Calculated properties

r2SCAN+rVV10 gives the reaction C3H9Si* + H2 → C3H10Si + H* at a full inhibitor layer of (diethylamino)trimethylsilane (bound by SiMe3(NEt2) + H* → SiC3H9* + C4H11N; 2.8 per nm²) on a-SiO2 with a surface OH coverage of 4.1 per nm² (A = 1.45 nm² per cell) (remark: one patch of a glass that a learned potential made; the slab has a lower form) a H–O bond length of the newly formed bond in the product of 0.96 Å.